Calculated properties

Ag4Mg2Ge2Te5S3 [P1]
functional: DFT (PBEsol)
volume: 27.2 Å³/atom

MoGeSi (110) surface [I4mm], 11.5 Å film
functional: DFT (PBEsol)
surface energy: 2.19 J/m2

α-quartz silicon(IV) oxide
functional: DFT (PBEsol)
calculated band gap: 5.74 eV
experiment: band gap = 8.9 eV (α-quartz)

ZnSiO3 [R32], neutral Zn-on-Si antisite, 40-atom cell
functional: DFT (PBEsol)
mean outward shift of the defect site's first shell of neighbours: 0.192 Å
largest shift of a host atom: 0.283 Å

tantalum(IV) selenide (TaSe2), Y substitutional on Ta (YTa) in a sheet, 14.3% Y
functional: DFT (PBE)
density of states within about 0.4 eV of the Fermi level: 0.512 states/eV per atom

Al2GeSiO7 (010) surface [Cm], 11.8 Å film
functional: HSE06@PBE
electron affinity: 3.72 eV

lithium bisulfide (LiHS) [Pmc2_1], P substitutional on S (PS) (site 1 of 2), 1 in 8
functional: LAK
net spin moment of the cell: 1 μB
largest spin moment on one atom: 0.368 μB

ZrGe2SiO8 [C2/m], Bi substitutional on Zr (BiZr), 1 in 4
functional: DFT-LDA
substitution energy: 8.45 eV